First-principles data

HfCoNiSi2 [I-4m2], -1.5% biaxial strain in the (100) plane; DFT-LDA; DOS within ~0.2 eV of EF: 0.759 states/eV per atom; largest atomic spin magnetic moment: 0.000 μB
CuO, sheet; rVV10; DOS within ~0.2 eV of EF: 0.499 states/eV per atom
Co4HfZrSi4 [P4/mmm, #123], +3.6% uniaxial strain parallel to [110]; r²SCAN; DOS within ~0.2 eV of EF: 0.571 states/eV per atom; E_strain: 15.54 meV/atom; applied uniaxial stress (σ > 0 for tension): 9.859 GPa
Hf2TiMoSi4 [Pm], +2% biaxial strain in the (001) plane; r²SCAN+rVV10; DOS within ~0.2 eV of EF: 0.516 states/eV per atom
CaPd2P2 [I4/mmm, #139]; WC; DOS within ~0.2 eV of EF: 0.376 states/eV per atom
TlGaSTe [Fmmm]; optB88-vdW; DOS within ~0.2 eV of EF: 0.241 states/eV per atom
HfZr3C3N [R3m, #160], +0.8% (11-20) biaxial strain; GGA-PBEsol; DOS within ~0.2 eV of EF: 0.162 states/eV per atom; E_strain: 2.577 meV/atom; average in-plane stress (tensile positive): 4.261 GPa
Cu3Au-type ScIr3; vdW-DF-C09; DOS within ~0.2 eV of EF: 0.994 states/eV per atom; average Fermi velocity: 4.248 10⁵ m/s
LaAu [Cmcm, #63], +6.75% shear deformation between [100] and [001]; DFT-LDA; DOS within ~0.2 eV of EF: 0.760 states/eV per atom; average Fermi velocity: 4.353 10⁵ m/s
ordered W0.5Mo0.5N [P-3m1, #164], +2.25% shear deformation between [1-100] and [0001]; revTPSS; DOS within ~0.2 eV of EF: 0.432 states/eV per atom; average Fermi velocity: 7.419 10⁵ m/s
MnFe2Co [P2/m, #10], +2% (001) biaxial strain; GGA-PBE; DOS within ~0.2 eV of EF: 1.130 states/eV per atom; spin polarization ratio near the Fermi energy: 36.34 %; largest atomic spin magnetic moment: 2.343 μB; E_strain: 7.665 meV/atom; average in-plane stress (tensile positive): 5.319 GPa
TaAg [P4/nmm], +3% shear strain between [110] and [001]; GGA-PBEsol; DOS within ~0.2 eV of EF: 0.817 states/eV per atom; average Fermi velocity: 4.091 10⁵ m/s; E_strain: 4.306 meV/atom; shear stress: 2.648 GPa
ordered Si0.5Ge0.5 [P63/mmc, #194]; GGA-PBE; DOS within ~0.2 eV of EF: 0.371 states/eV per atom; Hill shear modulus: 26.68 GPa; VRH Young's modulus: 71.21 GPa; structural energy difference relative to the Pmma form: 331.7 meV/atom; Poisson's ratio from the Hill-averaged bulk and shear moduli: 0.334; longitudinal sound velocity vl (polycrystalline): 4.849 km/s
CoNi2GeAl2 [P4mm, #99], -1.2% uniaxial strain parallel to [110]; GGA-PBE; DOS within ~0.2 eV of EF: 0.466 states/eV per atom; spin polarization ratio near the Fermi energy: -1.98 %; largest atomic spin magnetic moment: 0.613 μB; E_strain: 0.878 meV/atom; applied uniaxial stress (σ > 0 for tension): -1.987 GPa
Ag3Co3Sn2 [P4mm]; r²SCAN; DOS within ~0.2 eV of EF: 0.621 states/eV per atom; spin polarization ratio near the Fermi energy: -57.16 %; largest atomic spin magnetic moment: 1.915 μB
InNaO [P4/mmm], +1% biaxial strain in the (001) plane; rev-vdW-DF2; DOS within ~0.2 eV of EF: 0.228 states/eV per atom; average Fermi velocity: 5.461 10⁵ m/s; E_strain: 0.887 meV/atom; average in-plane stress (tensile positive): 0.842 GPa
SnZn3O4 [P4/mmm]; rev-vdW-DF2; DOS within ~0.2 eV of EF: 0.093 states/eV per atom
barium monosilicide (BaSi) [Cmcm, #63]; GGA-PBEsol; DOS within ~0.2 eV of EF: 0.353 states/eV per atom; average Fermi velocity: 3.698 10⁵ m/s
MoRu [P4/mmm, #123]; GGA-PBE; DOS within ~0.2 eV of EF: 1.087 states/eV per atom; average Fermi velocity: 5.875 10⁵ m/s
RhPtCu6 [P-6m2]; GGA-PBEsol; DOS within ~0.2 eV of EF: 0.573 states/eV per atom
PdNi3Ge2Si2 [Pm, #6]; GGA-PBE; DOS within ~0.2 eV of EF: 0.299 states/eV per atom
elemental antimony (Sb) [Pm-3m, #221]; vdW-DF; DOS within ~0.2 eV of EF: 0.548 states/eV per atom; average Fermi velocity: 14.87 10⁵ m/s
Zr5TaC4 [P3m1, #156], under 4.5 GPa; PW91; DOS within ~0.2 eV of EF: 0.514 states/eV per atom
TaReSe4 [P-6m2, #187], under 2 GPa; DFT-LDA; DOS within ~0.2 eV of EF: 0.719 states/eV per atom
Ni3Cu2Al5 [P4/mmm], +3% uniaxial strain along [110]; WC (remark: doubtful: the k-mesh, or the interpolation on it, may be too coarse); DOS within ~0.2 eV of EF: 0.269 states/eV per atom
HfWCo [Fmmm, #69], +0.75% (100) biaxial strain; GGA-PBE; DOS within ~0.2 eV of EF: 0.804 states/eV per atom
Ba2PbNbO6 [P4/mmm, #123]; r²SCAN+rVV10; DOS within ~0.2 eV of EF: 0.055 states/eV per atom
VSnS4 [Cmmm, #65], under 3 GPa; GGA-PBE; DOS within ~0.2 eV of EF: 0.370 states/eV per atom; spin polarization ratio near the Fermi energy: 62.59 %; largest atomic spin magnetic moment: 1.480 μB
PdCuSnBi [P3m1, #156]; GGA-PBEsol; DOS within ~0.2 eV of EF: 0.382 states/eV per atom; average Fermi velocity: 9.506 10⁵ m/s
ZrMoN2 [R-3m]; r²SCAN; DOS within ~0.2 eV of EF: 0.497 states/eV per atom; average Fermi velocity: 4.918 10⁵ m/s
MnFeNi6 [P4/mmm], +2.4% biaxial strain in the (110) plane; GGA-PBE; DOS within ~0.2 eV of EF: 0.727 states/eV per atom; spin polarization ratio near the Fermi energy: -43.45 %; largest atomic spin magnetic moment: 3.341 μB; E_strain: 14.25 meV/atom; average in-plane stress (tensile positive): 8.575 GPa
Pt2LaZn [P4/mmm, #123]; DFT-LDA; DOS within ~0.2 eV of EF: 0.434 states/eV per atom; average Fermi velocity: 6.078 10⁵ m/s